| formula | space group | case | method | remark | result |
|---|---|---|---|---|---|
| Ba₂Ag₃In₄Ga | C222 | Pb(In) defect (site 3 of 3), on 1 of 12 sublattice sites | r²SCAN | - | substitution energy 0.08 eV |
| TiNb3 | P4/mmm | Sc substituting for Nb (next to 4 Nb and 4 Ti), 8.33% Sc | r²SCAN | - | average DOS within approximately ±0.4 eV of the Fermi level 1.417 states/eV per atom |
| LuMn₂Ge₂ | I4/mmm | (100) surface, 3.8 Å slab | PBEsol+DMFT | - | computed band gap 0.00 eV |
| Mn₄InCo₇Si₄ | Amm2 | intermediate defect pair | r²SCAN | doubtful | defect pairing energy (negative when pairing is favourable) -0.367 eV |
| NbV₂Ga₂ | C2/m | - | HISS | - | average DOS within approximately ±0.4 eV of the Fermi level 0.391 states/eV per atom |
| SrNiSn2Pb | Imm2 | - | PET-OMat-S (machine-learned potential) | - | GH 17.04 GPa; Young's modulus (Voigt–Reuss–Hill average) 46.13 GPa; frequency of the highest optical mode at Γ in the computed cell 204.9 cm^-1; alloy formation enthalpy from the I4mm parent compounds SrNiPb₃ and SrNiSn₃ 11.34 meV per atom; Hill-averaged Poisson ratio 0.354; longitudinal wave speed cL in a polycrystal 3.168 km s⁻¹ |
| RbCuC₂ | P4/mmm | (110) surface, 6.3 Å slab | optB88-vdW | doubtful: it includes the strain energy of another functional's geometry | surface energy γ 0.27 J/m² |
| Zr₆RuSe₂ | P6̄2m | - | PET-OMat-S (machine-learned potential) | - | average volume per atom 20.0 A^3/atom |
| Nb₂W₂Mo₃ | C2/m | (100) surface, 9.9 Å slab | r²SCAN | - | vacuum work function 3.91 eV |
| Rh3Cu3Ag | Cmcm | - | MACE-MPA-0 (machine-learned potential) | - | polycrystalline shear wave velocity 2.370 km s⁻¹; Debye temperature from elastic wave velocities 329.0 K |
| Sr₂Mn₂SnO₈ | C2/m | - | r²SCAN | doubtful | CBM effective mass 1.87 m_e |
| CsNa2SbSe4 | I-42m | neutral Sb-on-Na antisite, 32-atom cell | HSE | - | computed maximum bandgap in the neighbourhood of the Fermi energy 1.316 eV; computed HOMO-LUMO gap 0.800 eV |
| Nb2VW | Fm-3m | - | HSE | - | computed band gap 0.00 eV |
| FrRb₂TaTe₄ | I4̄2m | (100) surface, 8.7 Å slab | HISS | - | computed Eg^dir 2.328 eV |
| Sr2CoReO6 | P21/c | neutral Re vacancy, 40-atom cell | r²SCAN | not the ground state | avg. 1NN radial relaxation around the defect (+ outward, − inward) 0.296 angstrom; maximum displacement of a host atom from its unrelaxed position 0.405 angstrom |
| VW₈ | I4/mmm | - | HSEsol | - | average DOS within approximately ±0.2 eV of the Fermi level 0.306 states/eV per atom |
| MgSO4 | I41/amd | (110) surface, 4.7 Å film | r2SCAN+rVV10 | - | CBM depth below vacuum 2.55 eV |
| Zr₃Pt₂Ni | P2₁/m | - | GGA-PBEsol | - | ρ_calc 11.18 g cm⁻³; mean nearest-neighbor separation 2.719 angstrom; lattice constant a 5.347 angstrom; cell length b 4.239 angstrom; c-axis length 9.540 angstrom; conventional unit cell angle β 96.73 degrees |
| SrRh₄Si₃ | P4/mmm | neutral V(Rh) defect, 32-atom cell, chemical potentials of the pure elements | HSE | doubtful: it includes the strain energy of another functional's geometry | energy of formation 3.07 eV |
| disodium peroxide (NaO) | Immm | (010) surface, 9.7 Å slab | r²SCAN | - | CBM depth below vacuum 1.93 eV |
| Nb₃VGa₂C₂ | P3m1 | Ge(Ga) defect (next to 6 Ga, 3 Nb and 3 V), on 1 of 8 sublattice sites | HSE | - | substitution energy 0.06 eV |
| Mg2Cd2STe3 | Pm | Cl substituting for S, 1 in 4 | HSE | - | computed HOMO-LUMO gap 0.000 eV |
| TaSnSe₄ | C2/m | nanosheet, 1L nanosheet | r²SCAN | doubtful | vacuum work function 5.33 eV |
| RuAl₂ | I4/mmm | Ta(Ru) defect, on 1 of 9 sublattice sites | AM05 | - | M_tot per cell 0.940 μ_B; highest spin magnetic moment among all atomic sites 0.274 μ_B |
| YBiO₂I₂ | P4mm | - | LDA | - | mean electronic dielectric constant ε∞ 6.179; long-wavelength refractive index n∞ averaged over polarisation directions 2.486; refractive index difference ne − no -0.412; wavenumber of the lowest-lying optical phonon at the Brillouin zone centre (negative if imaginary) 54.67 cm^-1 |
| Sc₂RuIr | Fm3̄m | - | GGA-PBEsol | - | average DOS within approximately ±0.2 eV of the Fermi level 0.453 states/eV per atom; average electron speed at the Fermi level 7.353 10⁵ m/s |
| BaLa₃In₂ | Pmc2₁ | - | WC | - | average DOS within approximately ±0.4 eV of the Fermi level 1.133 states/eV per atom |
| HgZn2S3 | R3m | (11-20) surface, 3.9 Å film | HSE | - | mean nearest-neighbor separation 2.293 angstrom; film thickness (nucleus to nucleus) 2.652 angstrom; shortest nearest-neighbor distance 2.257 angstrom |
| LiCrSe₂ | R3̄m | (112̄0) surface, 7.3 Å slab | r2SCAN+rVV10 | - | highest spin magnetic moment among all atomic sites 3.094 μ_B |
| Y₂Pt₃AuAl₄ | P4̄m2 | neutral Auᵢ defect, 30-atom cell, chemical potentials of the pure elements | GGA-PBEsol | doubtful: a label or description may not fit the structure that was computed | energy of formation 1.43 eV |
| Pt₄Au₅ | I4/mmm | (110) surface, 12.1 Å slab | GGA-PBEsol | doubtful | average DOS within approximately ±0.2 eV of the Fermi level 0.804 states/eV per atom |
| MgMn₂SnO₆ | R3 | neutral V(Mn) defect (site 1 of 2), supercell size: 40 atoms | r²SCAN | - | avg. 1NN radial relaxation around the defect (+ outward, − inward) 0.244 angstrom; maximum displacement of a host atom from its unrelaxed position 0.282 angstrom |